Computed values

amorphous HfO₂ with 6.7 OH groups/nm², surface Hf atom (bonded to 5 O, and to O of the adsorbate; 3.1 Å below the adsorbate-free surface's top heavy atom) beside reacted CO2 (turned into CHO3 (with OH from the slab, on Hf)), at a coverage of 0.84/nm²
functional: PBEsol ΔSCF on r2SCAN+rVV10 geometries
remark: its lab check passed, but had no case like this; one small patch, and a learned potential made the glass; its calibration, in a metal, may not carry over; other products may be lower; less sure for a transition metal in a compound
core-level Hf 4f7/2 binding energy (from the vacuum level of the adsorbate-free surface, calibrated to one measured line): 20.63 eV

SiO₂ (amorphous, Si-CH₃ coverage 4.1 nm⁻²), Hf atom (in a molecule with no bond to the surface; bonded to O and 11 C) of intact adsorbed Hf(MeCp)2Me(OMe), at a coverage of 0.69/nm²
functional: HSE06 ΔSCF on r2SCAN+rVV10 geometries
remark: its lab check passed, but had no case like this; one small patch, and a learned potential made the glass; its calibration, in a metal, may not carry over; less sure for a transition metal in a compound
core-level Hf 4f7/2 binding energy (from the vacuum level of the adsorbate-free surface, calibrated to one measured line): 19.94 eV